compound	system	theory	remark	ETS relative to the gas-phase reactant [eV]
H2O* dissociation to OH* and H* on the Al/Rh-terminated RhAl(110) surface at a preadsorbed AlCl coverage of 3.0 nm⁻²	cell cross-section 1.01 nm^2	rev-vdW-DF2	this method missed its lab check on clean surfaces' barriers; the search may have missed a lower arrangement of the layer; any barrier to entering the layer is left out	-0.02
SiH3N(CH3)2* → N(CH3)2* + SiH3* step on Si-terminated C54 TiSi2(111) at an Cl pre-coverage of 10.3 nm⁻²	cell cross-section 1.36 nm^2	rev-vdW-DF2	this method missed its lab check on clean surfaces' barriers; the layer has a lower arrangement that the search missed; the barrier may be too high, as the path starts above the reactants' lowest state; the surface itself rearranges; counts from the reactant's rearranged layer; the top may be too high, as its layer is in a higher form than the reactant's; may include a further rebuilding of the surface; DFT didn't follow the whole path	2.21
dissociation of adsorbed SiH2I2 into SiHI2* and H* on Si-terminated CoSi2(111) bearing 3.4 acetylacetonate per nm²	1.49 nm² cell, acac: acetylacetonate	RPBE//rev-vdW-DF2	the layer has a lower arrangement that the search missed; the surface itself rearranges; counts from the reactant's rearranged layer; the top may be too high, as its layer is in a higher form than the reactant's	2.38
reaction Rh(C2H4)2(Cp)* → Rh(C2H4)(Cp)* + C2H4* on Rh(211) precovered with 1.7 (Cp) per nm²	cell cross-section 1.78 nm^2	RPBE//rev-vdW-DF2	the layer rearranges into a higher form than its reference, and a lower one may exist; the search may have missed a lower arrangement of the layer	0.91
reaction Ru(dmbd)(CO)3* → Ru(dmbd)(CO)2* + CO* on Ru(10-15) precovered with 1.2 dmbd per nm²	1.69 nm² cell, dmbd: 2,3-dimethylbutadiene	r2SCAN+rVV10//rev-vdW-DF2	the same calculation in rev-vdW-DF2 missed its lab check on clean surfaces' barriers; only an estimate, as no saddle converged	-4.51
the reaction Si3H8* → SiH3SiH2SiH2* + H* on Co/Si-terminated CoSi(100) precovered with 3.2 Me-amd per nm²	1.56 nm² cell, Me-amd: N,N'-dimethylacetamidinate	RPBE//rev-vdW-DF2	the layer has a lower arrangement that the search missed	1.53
reaction Al(CH3)2Cl* → Al(CH3)Cl* + CH3* on Al/Ni-terminated NiAl(110) precovered with 3.0 (EtCp) per nm²	cell cross-section 1.64 nm^2	RPBE//rev-vdW-DF2	-	1.68
surface reaction SiCl4* → SiCl3* + Cl* on silicon-terminated Mo3Si(110) precovered with 3.0 CO/nm²	cell cross-section 1.35 nm^2	r2SCAN+rVV10//rev-vdW-DF2	the same calculation in rev-vdW-DF2 missed its lab check on clean surfaces' barriers; any barrier to entering the layer is left out; DFT didn't follow the whole path	-0.07
the reaction Pt(CH3)3(Cp)* → Pt(CH3)3* + (Cp)* on Si-terminated PtSi(011) (axes b < a < c) precovered with 17.7 Pt per nm²	1.58 nm² cell	rev-vdW-DF2	this method missed its lab check on clean surfaces' barriers; the barrier may be far too high, as the path may not begin at the reactant's lowest pose; the surface itself rearranges	-1.48
the reaction CO* → C* + O* on Si-terminated NbSi2(10-12) precovered with 11.7 O per nm²	1.53 nm² cell	RPBE//rev-vdW-DF2	the layer has a lower arrangement that the search missed; the surface itself rearranges; may include a further rebuilding of the surface; any barrier to entering the layer is left out	-0.18
reaction Cu(Me-amd)* → Cu(CH3NC(CH3)NCH2)* + H* on Al-terminated θ-CuAl2(001) precovered with 21.9 Cu per nm²	1.46 nm² cell, Me-amd: N,N'-dimethylacetamidinate	RPBE//rev-vdW-DF2	the layer has a lower arrangement that the search missed; the surface itself rearranges; counts from the reactant's rearranged layer; the top may be too high, as its layer is in a higher form than the reactant's; the layer is metastable	-1.25
AlI3(ads) → AlI2(ads) + I(ads) on Al3Ti(110) (Al termination, Ti precoverage 17.9 nm⁻²)	cell cross-section 1.4 nm^2	RPBE//rev-vdW-DF2	the surface itself rearranges; the program warned about an electronic state; the saddle is mainly another motion than the bond's breaking; further bonds break past the saddle	-2.93